{"formula": "I1 O6 Pt1 Rb1", "sg": "P312, No. 149", "case": "biaxial ε∥ = +1.6%, (11-20) plane", "xc": "r2SCAN", "strain normal to the (11-20) plane [%]": -1.019}
{"formula": "Ge5 Si2 Sn1", "sg": "R3m, No. 160", "xc": "r2SCAN", "remark": "without LO-TO splitting", "highest zone-center phonon frequency [cm-1]": 465}
{"formula": "Ni2 Si2 Ta1", "sg": "I4/mmm, No. 139", "xc": "r2SCAN", "formation energy [eV/atom]": -0.51}
{"formula": "AlPSSe3", "sg": "P1", "xc": "PBEsol", "hole mass (harmonic mean over directions) [m_e]": 0.715, "shear modulus (Hill average) [GPa]": 14.21, "Young's modulus (Hill average) [GPa]": 35.06, "Poisson's ratio (Hill average)": 0.234, "longitudinal speed of sound in a polycrystal [km/s]": 3.334}
{"formula": "gallium antimonide (GaSb)", "case": "+2% equibiaxial strain in (001), other strain components zero", "xc": "optB86b-vdW", "calculated band gap [eV]": 0.00, "experimental value": "unstrained GaSb (zincblende, F-43m): band gap = 0.67 eV (300 K)"}
{"formula": "Cd1 In1 P1 S1", "sg": "R3m, No. 160", "xc": "PET-OMAD-S (machine-learned potential)", "elastic constant C44 [GPa]": 20.79, "Poisson's ratio (Hill average)": 0.320, "longitudinal speed of sound in a polycrystal [km/s]": 4.414, "transverse speed of sound in a polycrystal [km/s]": 2.271, "elastic Debye temperature [K]": 258.6}
{"formula": "Sc2PAs", "sg": "R-3m", "xc": "PBEsol", "formation energy [eV/atom]": -1.47}
{"formula": "Ca3 Sr1 Zn2", "sg": "P4/mmm, No. 123", "xc": "PET-OMAD-S (machine-learned potential)", "volume [Å³/atom]": 30.5}